{"compound": "beta-Si3N4", "system": "N-site vacancy complexed with a C-for-N substitution, charge -1, spin 1/2, on the N site with 3 Si at a mean 1.73 Å and the N site with 3 Si at a mean 1.74 Å, about Cs symmetry, nucleus: N with 3 Si at 1.72 to 1.78 Å, 4.55 Å from the atom with the most spin", "method": "r2SCAN on HSE06 geometries", "quadrupole coupling eQVzz/h of ¹⁴N [MHz]": -2.23, "net spin on the atom (in its Voronoi cell) [electrons]": 0.054}
{"compound": "α-GaN", "system": "Li-for-Ga substitution, charge -1, spin 1/2, about C3v symmetry, nucleus: N with 4 Ga at 1.95 to 1.96 Å, 2.98 Å from the atom with the most spin, mean of 3 alike", "method": "r2SCAN on HSE06 geometries", "quadrupole coupling eQVzz/h of ¹⁴N [MHz]": 0.22, "net spin on the atom (in its Voronoi cell) [electrons]": 0.048}
{"compound": "orthorhombic Si2N2O", "space_group": "Cmc2_1, orthorhombic", "system": "Si-site vacancy, charge -1, spin 1/2, about C1 symmetry, nucleus: N with 2 Si at 1.71 Å, with the most spin", "method": "r2SCAN on HSE06 geometries", "remark": "this charge is never the stable one", "quadrupole coupling eQVzz/h of ¹⁴N [MHz]": 5.25, "net spin on the atom (in its Voronoi cell) [electrons]": 0.829}
{"compound": "2H-AlN", "system": "Si-for-N substitution, charge +1, spin 1, about Cs symmetry, nucleus: N with 4 Al at 1.86 to 1.89 Å, 3.05 Å from the atom with the most spin", "method": "HSE06", "remark": "the sign means little, as η is near 1", "quadrupole coupling eQVzz/h of ¹⁴N [MHz]": 0.44, "field-gradient asymmetry η": 0.90}